monoclinic HfO<sub>2</sub>(-111) hydroxylated to 2.3 bridged and 2.3 terminal OH groups/nm², surface Hf atom (bonded to 6 O, and to O of the adsorbate; 1.6 Å below the adsorbate-free surface's top heavy atom; one of 2 alike) beside the adsorbed product of the step O-H* + MoO2Cl2 → O-MoO2Cl* + HCl, θ = 0.76 nm⁻² by r2SCAN ΔSCF on r2SCAN+rVV10 geometries (remark: its lab check passed, but had no case like this; the product may have lower forms; less sure for a transition metal in a compound) → Hf 4f7/2 core-level shift with respect to the substrate line 0.16 eV, Hf 4f7/2 XPS shift due to initial-state effects, measured from the substrate's own peak 0.06 eV, final-state relaxation term in BE(Hf 4f7/2) − BE(substrate Hf 4f7/2) 0.10 eV